DFT results

r2SCAN meta-GGA gives the Kᵢ–Sn_Si center in alpha-quartz SiO₂ (P3₂21, No. 154) (defect charge of +1) a Bader partial charge q on one oxygen atom lying 3.5 Å from the defect center of -1.39 e, a Si Bader charge (mean of 2 atoms, 3.7 Å from defect centre) of 3.23 e, a Bader partial charge q on one oxygen atom lying 3.7 Å from the defect center of -1.62 e, a Bader partial charge q on one oxygen atom lying 4.1 Å from the defect center of -1.62 e and a Si Bader charge (mean of 2 atoms, 4.2 Å from defect centre) of 3.23 e. r²SCAN on r²SCAN+rVV10 geometries predicts that an O atom (bonded to Mo, and to Si of the surface) of intact adsorbed MoOCl4 on H-covered Si(100)-p(2×1) with all dimers doubly occupied (one H per dimer Si) (surface coverage 0.85 nm⁻²) (remark: partly dissociated, with a bond stretched by over 18%; at best metastable, as a reacted form is lower; a bond of the surface opens) has a Bader effective charge of oxygen in the ground state of -1.32 e, an O Bader charge (core-hole state, incl. hole charge) of -0.84 e and a number of electrons gained by the adsorbate on core-hole formation from Bader analysis, which overestimates the charge transfer of 0.18.